Computed values

Formula & Symmetry & Theory & Enthalpy of formation [eV/atom] \\
\hline
MgPo & P6_3/mmc, no. 194 & r2SCAN+rVV10 & -0.71 \\
InAsF6 & R-3 & r2SCAN+rVV10 & -2.29 \\
Co4Nb2O9 & P-3c1 & r2SCAN+U & -2.09 \\
Suzuki-type MgNa6Br8 & - & r²SCAN & -1.80 \\
NiBe & Pm-3m & r²SCAN & -0.46 \\
Mn4CaO5 & I-4, no. 82 & r2SCAN+U & -2.19 \\
V3N2 & R-3c, no. 167 & r²SCAN & -1.15 \\
NaK2SbSeS3 & Cm, no. 8 & r2SCAN+rVV10 & -1.02 \\